Simulation summary

AlMoPt2 [Pmm2]
functional: DFT (LDA)
near-Fermi-level density of states (DOS, window half-width ≈ 0.2 eV): 0.559 states/eV per atom
mean carrier speed at the Fermi energy: 3.610 10⁵ m/s